Computed values

1. ZrBrCl (space group P21/m), start: r²SCAN: GW (G0W0@r²SCAN) calculated band-gap energy 0.93 eV